At the DD-RSH-CAM level, In on Cd's site in Cu2CdSiTe2Se2 in Fmm2 shows a transition level ε(+1/0) measured from the VBM of 1.17 eV, a transition level ε(+1/0) measured down from the CBM of 0.28 eV, a transition level ε(0/-1) measured from the VBM of 1.21 eV and a transition level ε(0/-1) measured down from the CBM of 0.24 eV.

According to r2SCAN, Na4InNp3N8 in C2/m has a convex hull distance ΔE_hull of 50 meV atom⁻¹.